Simulation summary

## MoSi2 [I4/mmm], H migration by the interstitial mechanism, at the highest saddle for diffusion within the (001) plane, H next to 2 Si and 1 Mo
r2SCAN results
Bader charge on H: -0.77 e
H Bader volume: 4.3 Å³